First-principles data

Q: What does r2SCAN give for monoclinic Ag₂P₇ in No. 12?
A: The hydrostatic pressure coefficient of the energy gap is 60.6 meV/GPa, the calculated volume deformation potential of the band gap aV is -3.58 eV, the calculated volume deformation potential of the minimum direct band gap is -2.83 eV and the bulk modulus −V(∂P/∂V) is 59.0 GPa.

Q: What does r2SCAN give for tetragonal Ba₂AuAl₄Si₃ in No. 115?
A: The DOS at EF is 0.27 per eV per atom.

Q: What does r2SCAN give for orthorhombic Sc₅TaRu₆ in No. 65?
A: The V/N is 16 Å³/atom.

Task: estimate the r2SCAN result for rhombohedral Sc₄Pt₃Zn in No. 166.
Answer: mean Bader charge on scandium atoms 1.64 e, mean Bader charge on platinum atoms -1.96 e and mean Bader charge on zinc atoms -0.67 e

Task: estimate the r2SCAN result for TiTaMo in Cmcm.
Answer: stiffness coefficient c11 307 GPa, stiffness coefficient c12 119 GPa, stiffness coefficient c13 127 GPa, stiffness coefficient c22 260 GPa, stiffness coefficient c23 160 GPa and stiffness coefficient c33 268 GPa

Task: estimate the r2SCAN result for Mg3CoPd2Sn3 in P-62m.
Answer: electronic density of states N(EF) with SO coupling 0.33 per eV per atom

Q: What does r2SCAN give for trigonal Ra₃Co₂H₁₂ in No. 164?
A: The mean Bader charge on radium atoms is 1.54 e, the mean Bader charge on cobalt atoms is 0.42 e and the mean Bader charge on hydrogen atoms is -0.45 e.

Q: What does r2SCAN+rVV10 give for trigonal AgTa₂S₄ in No. 164?
A: The DOS at EF is 0.32 per eV per atom.

Q: What does r2SCAN give for hexagonal Zr₃NiRhIrAl₃ in No. 174?
A: The unscreened free-carrier plasma energy ħω_p is 3.38 eV, the smallest principal value of unscreened ħω_p is 1.79 eV, the lowest plasmon frequency is 16.62 eV, the solar absorptivity of the opaque material is 42 %, the visible light transmission (VLT) through a 10 nm film is 16 % and the width of the hyperbolic frequency range is 0.00 eV.

Q: What does r2SCAN+U give for orthorhombic Cr₂O₃F in No. 74?
A: The DOS at EF is 0.29 per eV per atom.

Task: estimate the r2SCAN result for orthorhombic BaAg₂InGa in No. 44.
Answer: reflectivity (450 nm) 59 %, reflectivity (550 nm) 64 %, reflectivity (633 nm) 62 % and reflectivity (650 nm) 64 %

Task: estimate the r2SCAN result for rhombohedral Ca₃ZrTa₃N₈ in No. 166.
Answer: real part of the dielectric function at 633 nm 6.8 and dielectric loss factor ε″ at 633 nm wavelength 0.38

Q: What does r2SCAN give for Ti4MoC5 in R-3m?
A: The Fermi-level DOS projected onto Ti 3d orbitals (per eV per Ti atom) is 0.22, the Fermi-level DOS projected onto Mo 4d orbitals (per eV per Mo atom) is 0.53 and the Fermi-level DOS projected onto C 2p orbitals (per eV per C atom) is 0.13.

Task: estimate the r2SCAN result for monoclinic Ti₃CO₃ in No. 11.
Answer: V/N 11 Å³/atom

Task: estimate the r2SCAN result for rhombohedral YAuAl₄Ge₂ in No. 166.
Answer: n(Y 4d) per atom summed over filled states 2.0, Y 4d-band center vs. EF (occupied states) -3.08 eV, n(Au 5d) per atom summed over filled states 9.5, Au 5d-band center vs. EF (occupied states) -6.94 eV, n(Al 3p) per atom summed over filled states 2.1 and Al 3p-band center vs. EF (occupied states) -4.60 eV

Task: estimate the r2SCAN+U result for triclinic LiCoP₂O₇ in No. 1.
Answer: nearest-neighbour bond length d(P–O) 1.50 Å, nearest-neighbour bond length d(Co–O) 1.96 Å and nearest-neighbour bond length d(Li–O) 2.04 Å

Task: estimate the r2SCAN result for monoclinic Y₃Au₄Zn₇ in No. 12.
Answer: enthalpy of formation -0.6 eV/atom

Q: What does r2SCAN give for cubic Ag₇Au in No. 225?
A: The volume-normalized absorption cross section of a small nanosphere in water (400–700 nm) is 51 μm²/μm³ and the volume-normalized absorption cross section of a small nanosphere in water (700–1350 nm) is 0.45 μm²/μm³.

Q: What does r2SCAN + SOC give for orthorhombic Li₄CuNBr₂ in No. 71?
A: The valence-band spin splitting is 0.00 meV, the valence-band linear Rashba/Dresselhaus spin-splitting coefficient is 0.00 eV Å, the conduction-electron spin splitting is 0.00 meV and the coefficient α of the linear-in-k spin splitting in the conduction band is 0.00 eV Å.

Q: What does r2SCAN+rVV10 give for C14H19NO2 in P21?
A: The electron density-of-states effective mass is 11 m_0, the CB effective density of states at 300 K is 9e+20 cm⁻³, the energy difference between the first and second conduction bands is 0.00 eV, the valence-band hole effective mass is 16 m_0, the m*_DOS,h is 12 m_0 and the effective valence band density of states (300 K) is 1.1e+21 cm⁻³.

Q: What does r2SCAN give for orthorhombic Y₃Ir₄P₄ in No. 71?
A: The electronic density of states N(EF) with SO coupling is 0.26 per eV per atom and the cohesion energy calculated with SO coupling is 5.93 eV/atom.

Q: What does r2SCAN give for cubic K₂PaWO₆ in No. 225?
A: The volume-normalized absorption cross section of a small nanosphere in water (400–700 nm) is 4.6 μm²/μm³ and the volume-normalized absorption cross section of a small nanosphere in water (700–1350 nm) is 9.1 μm²/μm³.

Task: estimate the r2SCAN+rVV10 result for monoclinic C₆H₂KN₃O₇ in No. 11.
Answer: electron effective mass along the b axis 5.2 m_0, me* at 14° from a 5.5 m_0 and effective electron mass at 14° to the ab-plane normal 11 m_0

Q: What does r2SCAN + SOC give for LiCuGeF6 in P-31c?
A: The valence-band spin splitting is 0.00 meV, the valence-band linear Rashba/Dresselhaus spin-splitting coefficient is 0.00 eV Å, the conduction-electron spin splitting is 0.00 meV and the coefficient α of the linear-in-k spin splitting in the conduction band is 0.00 eV Å.

Task: estimate the r2SCAN result for tetragonal EuTiO₃ in No. 140.
Answer: crystal density 6.98 g cm⁻³
In the lab, EuTiO3 (perovskite type, Pm-3m) shows a density of 6.952 g/cm³ (X-ray cell volume).

Q: What does r2SCAN+rVV10 give for PuSbOS2 in P21/m?
A: The V/N is 20 Å³/atom.

Task: estimate the GW (G0W0 from r2SCAN) result for orthorhombic MgCd₂Se₃ in No. 44.
Answer: calculated lowest direct bandgap 2.59 eV, quasiparticle renormalization factor Z at the VBM 0.77, Z_CBM 0.81, calculated band gap with SOC 2.49 eV and calculated min. direct gap (incl. SOC) 2.49 eV

Q: What does r2SCAN+U give for monoclinic KVOF₃ in No. 12?
A: The stiffness coefficient c44 is 24.6 GPa, the stiffness coefficient c55 is 15.5 GPa, the stiffness coefficient c66 is 20.1 GPa, the stiffness coefficient c15 is 2.2 GPa, the stiffness coefficient c25 is 0.7 GPa and the stiffness coefficient c35 is 0.9 GPa.

Q: What does r2SCAN give for tetragonal SrPdCuSb₂ in No. 119?
A: The imaginary part of the dielectric constant due to interband transitions at 3 eV is 12 and the imaginary part of the dielectric constant due to interband transitions at 5 eV is 7.1.

Q: What does r2SCAN+U give for tetragonal Mg₃₀NiVO₃₂ in No. 123?
A: The electron density-of-states effective mass is 8.3 m_0, the CB effective density of states at 300 K is 6e+20 cm⁻³, the energy separation to the next conduction band of the same spin is 0.01 eV, the opposite-spin CB edge relative to the overall CB minimum is 0.82 eV, the m*_DOS,h is 20 m_0 and the effective valence band density of states (300 K) is 2.3e+21 cm⁻³.

Q: What does r2SCAN+U give for monoclinic SrFeF₄ in No. 15?
A: The n(Fe 3d) per atom summed over filled states is 6.1, the Fe 3d-band center vs. VBM (occupied states) is -3.40 eV, the n(F 2p) per atom summed over filled states is 5.8 and the F 2p-band center vs. VBM (occupied states) is -4.89 eV.

Task: estimate the r2SCAN result for CaIrAs in Cmcm.
Answer: shear elastic modulus 58.5 GPa, E 149 GPa, Poisson's ratio 0.27, crystal density 8.96 g cm⁻³, bulk modulus −V(∂P/∂V) 106 GPa and universal elastic anisotropy (AU) 0.63